{"compound": "Nb2C", "system": "thin film exposing the (010) face, about 8 Å thick, with Ti for the outermost Nb", "method": "DFT (PBEsol)", "work function Φ [eV]": 3.4}
{"compound": "monoclinic ordered CsKSn0.5Ge0.5F6", "space_group": "C2", "method": "DFT (PBEsol)", "formation enthalpy [eV atom⁻¹]": -2.8}
{"compound": "monoclinic LuScMn3FeC4", "space_group": "C2", "method": "MACE-MPA-0 (machine-learned potential)", "max. Γ phonon freq. (computed cell) [1/cm]": 747.3, "LuScMn4C4–LuScFe4C4 mixing energy (F222 endmembers as reference) [meV atom⁻¹]": 9.661}
{"compound": "rhombohedral ordered Sc2Si0.5Ge1.5O7", "space_group": "R-3m", "method": "DFT (PBEsol)", "conduction-band effective mass [m_0]": 1.68}